First-principles data

LAK on r2SCAN geometries gives an O atom (bonded to 2 In and 2 Zn; 3.12 Å from the defect) at an O vacancy holding one H (charge +1; as H on metal; the missing O was bonded to 2 In and 1 Zn; nearest metals In at 2.0 Å, In at 2.1 Å, Zn at 2.2 Å, Zn at 3.1 Å and Ga at 3.2 Å) in underdense amorphous InGaZnO4 of density 5.24 g/cm³ (remark: such values missed their lab check; a learned potential made the glass) a quadrupole coupling C_Q of ¹⁷O of -1.92 MHz.